{"compound": "copper", "space_group": "#225", "system": "Ti-P complex formed by replacing two Cu atoms with one Ti and one P, supercell of 108 sites, pair distance 3.57 Å, ideal sites 3.57 Å apart, 4 shared host neighbours", "method": "RPBE on rescaled r²SCAN geometries", "remark": "the same calculation in r2SCAN missed its lab check on indium's pairs in Cu and Ag", "binding energy (positive if they attract) [eV]": -0.050}